Computed values

We ran r²SCAN+rVV10 on LiLu2AgO4 (P2/m) and found that its calculated least direct gap is 3.16 eV.
We ran r2SCAN on CrSnF7 (Imma) and found that its largest atomic moment is 2.39 μB, its magnetisation is 0.00 T and its lead of parallel spins over the best other order is -6 meV per magnetic atom.
We ran r2SCAN on the (01-15) surface of Zr6CN3 (R3) and found that its surface energy is 2.2 J/m2.
We ran r2SCAN on the Ti4Mo3Co(0001) surface (R-3m) and found that its surface energy is 2.3 J/m2.